r2SCAN meta-GGA run on monoclinic Ga₃Al₂N₄Sb (Cm), (001) biaxial strain, ε = +2% finished: theoretical band gap = 0.00 eV
HSE06 hybrid DFT run on triclinic CuAg₃Cd₂Ge₂S₂Te₆ (P1) finished: theoretical band gap = 0.71 eV